Calculated properties

[r2SCAN meta-GGA] ZrPtGe in #186, Ga atom occupying a Ge lattice site, substituted fraction x = 1/12: density of states within about 0.4 eV of the Fermi energy = 0.149 states/eV per atom
[optB88-vdW] Ti6Ir5 in Cmmm, neutral Ir interstitial, 33-atom cell: density of states within about 0.4 eV of the Fermi energy = 0.899 states/eV per atom
[r2SCAN meta-GGA] Ca₂RuZn₃ in #166: density of states within about 0.4 eV of the Fermi energy = 0.474 states/eV per atom
[HSE06 hybrid DFT] Nb₃Cr in #225, Ti atom occupying a Cr lattice site, substituted fraction x = 1/8: density of states within about 0.4 eV of the Fermi energy = 0.967 states/eV per atom
[HISS] dizirconium silicide in #140: density of states within about 0.4 eV of the Fermi energy = 0.342 states/eV per atom
[MS-PBEl] SnMoTe₄ in #187 (remark: doubtful): density of states within about 0.4 eV of the Fermi energy = 0.369 states/eV per atom
[DFT (PBEsol)] Ti₆TaMoCu₄ in #139: density of states within about 0.4 eV of the Fermi energy = 1.230 states/eV per atom, maximum phonon frequency at Γ (simulation cell) = 276.8 cm^-1
[HSE06 hybrid DFT] Ag₂La₄HgSn in #47, Cd atom occupying an Ag lattice site (site 2 of 2), x_Cd = 25%: density of states within about 0.4 eV of the Fermi energy = 0.788 states/eV per atom
[DFT-LDA] MgCu2 in P63/mmc, neutral Cu vacancy (site 1 of 2), 36-atom cell: density of states within about 0.4 eV of the Fermi energy = 0.363 states/eV per atom
[optB88-vdW] CuAu₂Sn₄ in #2: density of states within about 0.4 eV of the Fermi energy = 0.377 states/eV per atom
[AM05] La2Rh4NiAs3 in C222, Pb substituting for As (4-fold site), 1 in 9: density of states within about 0.4 eV of the Fermi energy = 0.852 states/eV per atom, net μ_spin per cell = 0.001 Bohr magnetons, largest on-site spin moment = 0.001 Bohr magnetons
[optB88-vdW] Ca₂Pt₄ZnSn₃ in #115, neutral Sn vacancy (4-fold site), 30 atoms per supercell: density of states within about 0.4 eV of the Fermi energy = 0.504 states/eV per atom
[DFT (PBEsol)] Co₃Ag₂Cu₃ in #8, neutral Cu vacancy (next to 2 Ag, 6 Co and 4 Cu), 24 atoms per supercell: density of states within about 0.4 eV of the Fermi energy = 1.093 states/eV per atom, spin polarisation of the electronic states near the Fermi level = -68.71 %, net μ_spin per cell = 15 Bohr magnetons, largest on-site spin moment = 1.702 Bohr magnetons
[r2SCAN meta-GGA] Mn₂Zn₅Ga in #55, Hg atom occupying a Ga lattice site, substituted fraction x = 1/4: density of states within about 0.4 eV of the Fermi energy = 0.399 states/eV per atom, spin polarisation of the electronic states near the Fermi level = -36.89 %, net μ_spin per cell = 25.78 Bohr magnetons, largest on-site spin moment = 3.654 Bohr magnetons
[vdW-DF2] Ti₄Ni₄Ge₃Si in #6, Zn atom occupying a Ni lattice site (site 1 of 4), substituted fraction x = 1/8: density of states within about 0.4 eV of the Fermi energy = 0.607 states/eV per atom
[HSE06+D3(BJ)] WTiMo₂S₈ in #156, neutral S vacancy (site 2 of 8), 36 atoms per supercell: density of states within about 0.4 eV of the Fermi energy = 0.108 states/eV per atom